Simulation summary

Calculations on interstitial Ir in α-quartz SiO2 (P3221) (charge +1, spin 1, about C2 symmetry, nucleus: O with 2 Si at 1.63 Å, 2.67 Å from the atom with the most spin, mean of 2 alike) with PBEsol on HSE06 geometries yield an isotropic ¹⁷O hyperfine coupling a of -19.7 MHz, an axial ¹⁷O hyperfine coupling b (A∥ = a + 2b) of -5.25 MHz, a quadrupole coupling eQVzz/h of ¹⁷O of -4.98 MHz and a net spin on the atom (in its Voronoi cell) of 0.079 electrons.
With r2SCAN on HSE06 geometries, we obtain for interstitial Cu (Cu_i) in m-hafnium oxide (charge 0, spin 1/2, about C1 symmetry, nucleus: O with 1 Cu at 1.96 Å and 3 Hf at 2.11 to 2.16 Å, 1.96 Å from the atom with the most spin) (remark: this charge is never the stable one; in a test radical the isotropic part was over 25% off the all-electron value) an isotropic ¹⁷O hyperfine coupling a of -32.6 MHz and an axial ¹⁷O hyperfine coupling b (A∥ = a + 2b) of -11.6 MHz.
Calculations on a vacancy on the Al sublattice (VAl) in alpha-alumina (charge +2, spin 3/2, about C1 symmetry, nucleus: O with 3 Al at 1.87 to 1.93 Å, with the most spin, mean of 2 alike) with PBEsol on HSE06 geometries (remark: a lower, rearranged state exists; the state is in doubt) yield an isotropic ¹⁷O hyperfine coupling a of -8.73 MHz, an axial ¹⁷O hyperfine coupling b (A∥ = a + 2b) of -31.0 MHz, a quadrupole coupling eQVzz/h of ¹⁷O of -9.00 MHz and a net spin on the atom (in its Voronoi cell) of 0.606 electrons.